Task: estimate the RPBE on rescaled r2SCAN geometries result for interstitial bromine in Cu [Fm-3m] (in 1 bar HBr + 1 bar H2, provided no compound precipitates) (remark: not checked against measurements; the small cell strains the interstitial, raising its energy).
Answer: log₁₀ ceq (dissolved Br atoms per host atom, T = 100 °C) -79.5, log₁₀ ceq (dissolved Br atoms per host atom, T = 400 °C) -45.7 and log₁₀ ceq (dissolved Br atoms per host atom, T = 800 °C) -29.9

Task: estimate the r2SCAN+rVV10 on rescaled r2SCAN geometries result for interstitial bromine in titanium nitride Ti2N [P4_2/mnm] (in 1 bar HBr + 1 bar H2, provided no compound precipitates) (remark: not checked against measurements).
Answer: log₁₀ ceq (dissolved Br atoms per host atom, T = 100 °C) -62.4, log₁₀ ceq (dissolved Br atoms per host atom, T = 400 °C) -36.9 and log₁₀ ceq (dissolved Br atoms per host atom, T = 800 °C) -25.0

Task: estimate the r2SCAN+rVV10 on rescaled r2SCAN geometries result for interstitial bromine in tungsten carbide WC [P-6m2] (Br on the C site with the host atom pushed off it, p(HBr) = p(H2) = 1 bar, assuming no compound formation) (remark: not checked against measurements; the small cell strains the interstitial, raising its energy).
Answer: log₁₀ ceq (dissolved Br atoms per host atom, T = 100 °C) -157.3, log₁₀ ceq (dissolved Br atoms per host atom, T = 400 °C) -89.6 and log₁₀ ceq (dissolved Br atoms per host atom, T = 800 °C) -58.0

Task: estimate the r2SCAN result for interstitial bromine in nickel silicide Ni2Si [Pnma] (kick-out configuration with Br on the Si site, in equilibrium with 1 bar Br2, provided no compound precipitates) (remark: not checked against measurements; the whole cell distorts with the interstitial, so it may depend much on the cell's size; the small cell strains the interstitial, raising its energy).
Answer: log₁₀ ceq (dissolved Br atoms per host atom, T = 100 °C) -107.3, log₁₀ ceq (dissolved Br atoms per host atom, T = 400 °C) -61.5 and log₁₀ ceq (dissolved Br atoms per host atom, T = 800 °C) -40.2